DFT results

## Rb2WO4 (rubidium tungsten oxide) (#12), temperature: 900, carriers: electrons, doping: 19
r2SCAN meta-GGA results
AMSET peak σS² along the most favourable axis divided by σS² along the least favourable axis at equal n-type doping and 900 K: 3.9
peak n-type ZT at 900 K with an assumed lattice thermal conductivity: 0.07
conduction-band deformation potential: 1.4 eV
electronic relative permittivity εel provided to AMSET: 2.5
static dielectric constant εs (AMSET input): 6.2
effective polar optical phonon energy: 22 meV